First-principles data

- HBr adsorbed on fluorinated bixbyite Y2O3(111), with 9.3 F per nm², coverage 0.52 per nm², intact: r2SCAN+rVV10 (remark: not checked against measurements; partly dissociated, with a bond stretched by over 18%; one of several forms of this termination; at best metastable, as a reacted form is lower in r2SCAN+rVV10; a bond of the surface opens) adsorption energy (negative if bound) -0.57 eV
- SiMe2Cl2 adsorbed on bare monoclinic HfO2(-111), coverage 0.76 per nm², intact: r2SCAN+rVV10 (remark: not checked against measurements; at best metastable, as a reacted form is lower in r2SCAN+rVV10) adsorption energy (negative if bound) -0.90 eV
- acetylacetone (enol) adsorbed on hydroxylated monoclinic ZrO2(001), with 7.5 bridging OH per nm², coverage 0.93 per nm², intact: ωB97M-V//r2SCAN+rVV10 (remark: not checked against measurements; at best metastable, as a reacted form is lower in r2SCAN+rVV10) adsorption energy (negative if bound) -1.18 eV
- IrH(PF3)4 adsorbed on Ir(111) precovered with 5.6 NH per nm², 1.61 nm² cell: rev-vdW-DF2 (remark: this method missed its lab check on clean surfaces; the layer has a lower arrangement that the search missed; the search may have missed a lower arrangement of the layer) adsorption energy (negative if bound) -0.77 eV